Computed values

Within r2SCAN meta-GGA, ThSi2-type gadolinium disilicide is found to have a net magnetic moment μ of 0.00 Bohr magnetons per atom.